Calculated properties

With r²SCAN, we obtain for Mn at an interstitial site (Mn<sub>i</sub>) in monoclinic tungstic oxide (P2<sub>1</sub>/c) (remark: a lower state may be missing; this charge state isn't settled) a Mn site-projected magnetic moment inside the PAW augmentation sphere, defect charge +7 of 1.80 Bohr magnetons.